Simulation summary

hybrid DFT (HSE06) predicts that cubic CaBa2H6 in Fm-3m, cubic has a calculated Eg of 3.21 eV.